Simulation summary

Formula & Space group & Case & Functional & Remark & Result \\
\hline
Sn₄PbS₅ & I4 & - & r²SCAN & - & lattice constant a 9.262 Å; lattice constant c 5.915 Å \\
Ag₃PTe₄ (100) surface & Pmn2₁ & 8.6 Å film & HSE03 & doubtful: it includes the strain energy of another functional's geometry & surface energy 0.2 J/m² \\